First-principles data

Formula & Symmetry & System & Theory & Remark & Result \\
\hline
initially bare amorphous HfO$_{2}$ surface at an adsorbed HF coverage of 15.1 nm⁻² & - & surface unit cell of 1.20 nm² & r2SCAN+rVV10 & a rebuilt layer, which a real surface needn't reach; one patch of a glass that a learned potential made & mean Bader charge before the modification (surface Hf bonded to 2 F of the added atoms) 2.67 e; mean Bader charge after the modification (surface Hf bonded to 2 F of the added atoms) 2.77 e; mean length of the intact back bonds to O before the modification (surface Hf bonded to 2 F of the added atoms) 2.109 Å; mean length of the intact back bonds to O after the modification (surface Hf bonded to 2 F of the added atoms) 2.137 Å \\
gas-phase dissociative electron attachment e⁻ + GaMe(OH)2 → Ga(OH)2⁻ + CH3 & - & - & CCSD(T)//ωB97X-D3(BJ) & not checked against measurements & thermochemical threshold energy at 0 K 1.19 eV \\
BO on the (111) surface of molybdenum & - & - & rev-vdW-DF2 & - & net Bader charge on the adsorbate -1.08 e; work function change on adsorption (one adsorbate per 1.2 nm²) 0.11 eV; highest harmonic wavenumber of the adsorbate 1044 cm-1 \\
the reaction CCCCC* → CCCC* + C* on Si-terminated NiSi2(111) & - & - & harmonic transition-state theory on RPBE//rev-vdW-DF2 & the surface itself rearranges & log10 of the forward rate constant in s⁻¹ (200 °C) -7.3; log10 of the forward rate constant in s⁻¹ (300 °C) -3.9; log10 of the forward rate constant in s⁻¹ (400 °C) -1.5; log10 of the backward rate constant in s⁻¹ (300 °C, per site at unit coverages) 7.2 \\
surface reaction SiICH₂CHCH₂_ads → SiCH₂CHCH₂_ads + I_ads on CoSi(100), Co/Si termination & - & - & r2SCAN+rVV10//rev-vdW-DF2 & not checked against measurements; the slab's lower magnetic state isn't used & reaction energy (each species adsorbed separately) 0.36 eV \\
Si & - & selenium substitutional next to the vacancy, spin magnetic moments of 1 and 2 μB in charge states +1 and 0, respectively & HSE06 + one-dimensional multiphonon theory & the spin is unsure; the carrier changes its orbital on the way; from an extrapolated curve; such values missed their lab check badly, and real capture can be far faster & direct multiphonon capture cross-section at 300 K (hole capture at charge 0) 2.5e-16 cm²; direct multiphonon capture cross-section at 150 K (hole capture at charge 0) 1.8e-17 cm²; direct multiphonon capture cross-section at 450 K (hole capture at charge 0) 7.8e-16 cm²; direct multiphonon capture coefficient at 300 K (hole capture at charge 0) 3.9e-09 cm³/s; activation energy of the capture cross-section near 300 K (hole capture at charge 0) 0.08 eV \\
gaseous AlMeF2⁻ & - & doublet, anion of: difluoro(methyl)aluminium & ωB97X-D3(BJ) & - & Hirshfeld charge on the Al atom 0.12 e; Hirshfeld charge on the methyl ligand -0.34 e; Hirshfeld charge on each F atom -0.39 e; Hirshfeld spin population on the Al atom 0.80; Hirshfeld spin population on the methyl ligand 0.12; Hirshfeld spin population on each F atom 0.04 \\
rutile TiO$_{2}$ with 1 Ti replaced by Al and 1 by Ta in a supercell of 8 formula units & - & lowest-energy configuration found, (001) film under -2% biaxial strain, space group Cm, ideal rutile axes with a ≤ b, single domain at 0 K and constant strain & DFT (PBEsol) & the same calculation in r2SCAN+rVV10 missed its lab check; the cell is polar, so this may be a frozen ferroelectric's response; undoped rutile TiO2 comes out much too soft & permittivity between fields of ±1 MV/cm (normal to the film) 101; polarization induced by 1 MV/cm (normal to the film, in the stiffer sense) 8.79 μC/cm²; energy density stored at 1 MV/cm (normal to the film, in the stiffer sense) 4.36 J/cm³ \\
beta-SiC & - & interstitial silver, at the lowest point of the migration energy curve & HSE06 hybrid DFT & a rival form or path lies close; not checked against measurements & relaxation volume (charge +1, Fermi level at the valence band top) 19.4 Å³; relaxation volume (charge +1, Fermi level at the conduction band bottom) 19.0 Å³ \\
TiAl3-type HfGa$_{3}$ & - & - & r2SCAN meta-GGA & not checked against measurements & share of the Fermi surface area (open sheets) 72 %; share of the Fermi surface area (closed hole pockets) 28 % \\
isolated Pd adatom on Pd(100) & - & - & r2SCAN+rVV10 & this method missed its lab check on barriers; the slab's magnetism may be an artefact & hopping diffusion barrier in the easiest direction 0.818 eV; barrier for exchange with a surface atom 1.001 eV \\
clean Si(001)-(2×1) & - & reaction SiH2Cl2(g) → SiHCl2* + H* (dissociative adsorption; SiHCl2 goes to the Ge atom and H to the Si atom) at neighbouring atoms of two dimers in one row (bare Si and bare Ge), surface cell area 2.36 nm² & r2SCAN+rVV10 & the path was followed in a higher electronic state & length of the new Si-Ge bond in the product 2.36 Å; length of the new H-Si bond in the product 1.49 Å \\
Zr$_{2}$Ag & I4/mmm & r²SCAN geometry & PBEsol + Boltzmann transport with a constant mean free path & the same calculation in r2SCAN missed its lab check; the mean Hall coefficient's sign depends on the scattering that is assumed & ordinary weak-field Hall coefficient at 295 K (negative if electron-like) (field along a) -0.791 ×10⁻¹⁰ m³/C; ordinary weak-field Hall coefficient at 295 K (negative if electron-like) (field along c) -2.93 ×10⁻¹⁰ m³/C; ordinary weak-field Hall coefficient at 295 K (negative if electron-like) (averaged over directions) -1.50 ×10⁻¹⁰ m³/C \\
Si$_{2}$H$_{6}$ surface species on C54-TiSi$_{2}$(131) with Si and Ti in the outermost layer (axis lengths a < b < c) & - & - & optB88-vdW//rev-vdW-DF2 & the same calculation in rev-vdW-DF2 missed its lab check on binding energies & harmonic free energy of adsorption at 10 Pa (200 °C) -0.38 eV; harmonic free energy of adsorption at 10 Pa (300 °C) -0.12 eV; harmonic free energy of adsorption at 10 Pa (400 °C) 0.13 eV \\
reaction N2H4* → 2 NH2* on Ir(111) precovered with 1.9 (MeCp) per nm² & - & 1.61 nm² surface supercell & r2SCAN+rVV10//rev-vdW-DF2 & not checked against measurements & reaction energy (each species adsorbed separately) -1.17 eV \\
(321) twin boundary in rutile SnO2 & - & - & r2SCAN meta-GGA & - & radius of the largest interstitial hole, to the nearest nucleus 2.10 Å \\